Task: estimate the r2SCAN result for the (100) surface of FeCuAl (space group P4/nmm) (4.4 Å film).
Answer: γ_surf 2.1 J/m^2

Task: estimate the HSE06 result for the Sc5RhGa4 (110) surface (space group P4/mmm) (9.3 Å thin film) (remark: doubtful: it includes the strain energy of another functional's geometry).
Answer: γ_surf 1.3 J/m^2

Task: estimate the M06 result for Ba3CaTeSe3 (space group Amm2).
Answer: calculated electronic band gap 3.3 eV

Q: What does r2SCAN give for the MgPb4S2Se3 (11-20) surface (space group R3m) (4.2 Å thin film) (remark: doubtful: the cells may differ in a second way, such as a distortion that only some of them made, so their differences needn't come from the stated change)?
A: The ionization energy is 5.2 eV.

Q: What does r2SCAN give for LaTiAlGe2 (space group I-4m2)?
A: The mean density of states in a window of roughly ±0.2 eV centred on EF is 0.655 states/eV per atom.

Task: estimate the r²SCAN0 result for the Ru_In defect in chalcopyrite CuInS2 (site fraction 1/8).
Answer: M_tot per cell 1 Bohr magnetons and largest single-site spin moment (m_max) 0.932 Bohr magnetons

Task: estimate the GFN1-xTB (tight binding) result for the Ge_Se defect in 2H-NbSe2 (site fraction 1/16) (remark: doubtful: the cells may differ in a second way, such as a distortion that only some of them made, so their differences needn't come from the stated change).
Answer: mean density of states in a window of roughly ±0.4 eV centred on EF 0.948 states/eV per atom

Q: What does PBEsol give for Zr8Sn3SiGe4 (space group Cm)?
A: The ΔHf is -0.8 eV atom⁻¹.